Calculated properties

orthorhombic BaCaCdPAs in Cmc2₁; PET-OMAD-S (machine-learned potential); E_form: -1.0 eV/atom
monoclinic Cs₂MnCl₄ in C2/m, Au_Mn, 1 out of 4; SOGGA; total spin moment per cell: 4.001 μ_B; maximum local spin moment: 4.379 μ_B